DFT results

- Al2Cu (space group P4/mmm, no. 123): DFT (PBE) (remark: without LO-TO splitting) highest zone-center phonon 339 cm-1